Computed values

YHg3 (P6_3/mmc), point defect Au_Hg, 1 in 18; r²SCAN+SOC; N(E) within ~0.4 eV of E_F: 0.482 states/eV per atom
TaW5Mo6 (Immm); r²SCAN+SOC; N(E) within ~0.4 eV of E_F: 0.446 states/eV per atom
SrMg2Pd (Cmcm), neutral H interstitial, 32-atom cell; HSEsol; N(E) within ~0.4 eV of E_F: 0.456 states/eV per atom
TiVO4 (I4_1md); DFT (LDA); N(E) within ~0.4 eV of E_F: 0.342 states/eV per atom; spin polarization near E_F: 71.17 %; max. atomic spin moment m_s: 0.898 μ_B